Simulation summary

| compound | space group | case | functional | remark | result |
|---|---|---|---|---|---|
| a-InGaZnO4 obtained at a quenching rate of 270 K ps⁻¹ | - | H atom (neighbours Ga at 1.79 Å (which has 5 O), In at 1.97 Å (5 O); nearest O at 2.45 and 2.56 Å) at an O vacancy holding one H (charge 0; as H on metal; the missing O was bonded to 2 In and 1 Ga; nearest metals In at 2.0 Å, Zn at 2.2 Å, Zn at 2.6 Å, Zn at 2.7 Å and Ga at 2.9 Å) | DFT (r2SCAN) | not checked against measurements; a learned potential made the glass; it may ionize in a larger cell | isotropic ¹H hyperfine coupling 32 MHz; principal ¹H hyperfine value (smallest in size) 30.2 MHz; principal ¹H hyperfine value (middle in size) 31.3 MHz; principal ¹H hyperfine value (largest in size) 34.3 MHz |
| zinc-blende InP | F-43m | Te_P defect, charge +1, no free-carrier scattering, 1e20 defects/cm³ | HSE06 (partly with r2SCAN force constants) + T-matrix and Boltzmann transport | the same calculation in r2SCAN missed its lab check on dopants that give free carriers; the defect's scattering is probably a little low | lattice thermal conductivity at 200 K 39.4 W/(m K); lattice thermal conductivity at 400 K 22.1 W/(m K); lattice thermal conductivity at 600 K 15.2 W/(m K) |
| wurtzite AlN | - | Si_N defect, charge +1, spin 1, about Cs symmetry | r2SCAN on HSE06 geometries | such values missed their lab check; not corrected for spin contamination | zero-field splitting D (spin-spin part only) 4463 MHz; size of the zero-field splitting E (spin-spin part only) 171 MHz |
| a 4-layer stack of InSe in AbbA BccB CbbC BaaB stacking | - | sites lettered from the bottom, anions in capitals | rev-vdW-DF2 with spin-orbit coupling | not checked against measurements | mean electrostatic potential at layer 2's atoms minus layer 1's (from the bottom) 9.7 mV; mean electrostatic potential at layer 3's atoms minus layer 2's (from the bottom) 3.4 mV; mean electrostatic potential at layer 4's atoms minus layer 3's (from the bottom) -27.8 mV |